Rb<sub>3</sub>AsO<sub>4</sub> (rubidium arsenate) (Pnma); r²SCAN; density of states effective mass for electrons: 0.45 m₀; CB effective density of states at 300 K: 7.6e+18 per cm³; energy separation to the next conduction band: 1.01 eV; hole eff. mass: 18 m₀; valence-band density-of-states effective mass: 19 m₀; N<sub>v</sub> at 300 K: 2.1e+21 per cm³
SrY<sub>2</sub>Te<sub>4</sub> (Cmcm); r2SCAN+rVV10; density of states effective mass for electrons: 0.58 m₀; CB effective density of states at 300 K: 1.1e+19 per cm³; energy separation to the next conduction band: 0.07 eV; hole eff. mass: 0.59 m₀; valence-band density-of-states effective mass: 0.68 m₀; N<sub>v</sub> at 300 K: 1.4e+19 per cm³